Simulation summary

r²SCAN+D3(BJ) run on Sn3PtS6Se2 (P3m1), +2.4% uniaxial strain along [11-20] finished: lowest optical-branch frequency at the BZ center (negative for an imaginary mode) = 16.24 1/cm
DFT-r2SCAN run on Hf₅W (P4/mmm) finished: mass density = 14.09 g/cm^3, mean nearest-neighbour (NN) spacing = 2.983 Å, lattice parameter a = 3.310 Å, unit cell dimension c = 11.58 Å, average distance from the Hf site to the atoms in its nearest-neighbour shell = 3.163 Å
PBEsol+DMFT run on TaNbV₂Al₂ (Imm2) finished: max. long-lived d moment (PM state) = 0.263 μB, maximum instantaneous local moment of a d shell = 1.898 μB, quasiparticle mass enhancement = 1.198
DFT-r2SCAN run on MoB₃ (molybdenum triboride) (C2/m) finished: mass density = 6.260 g/cm^3, mean nearest-neighbour (NN) spacing = 1.882 Å, lattice parameter a = 7.904 Å, lattice parameter b = 3.013 Å, unit cell dimension c = 6.036 Å, conventional unit cell angle β = 108.6 degrees
BLYP run on Sc₂HfZn (P4/mmm) finished: N(E) within ~0.2 eV of E_F = 1.121 states/eV per atom, avg. Fermi velocity v_F = 2.108 10⁵ m/s
DFT-r2SCAN run on Li₂PtAl (F4̄3m) finished: N(E) within ~0.2 eV of E_F = 0.324 states/eV per atom, avg. Fermi velocity v_F = 9.026 10⁵ m/s, Drude plasma energy ħω_p averaged over directions = 7.552 eV, orientation-averaged ρλ product = 8.627 10⁻¹⁶ Ω m²
WC run on HfZrPd₂Cu₂Al₂ (P4̄m2) finished: average volume per atom = 15.5 Å³/atom
DFT-HSE06 run on Fr₂Rb₂Cu₃AgTe₄ (Cm) finished: average distance from Ag to its 3 nearest neighbors = 2.739 Å, average distance from Cu to its 3 nearest neighbors = 2.637 Å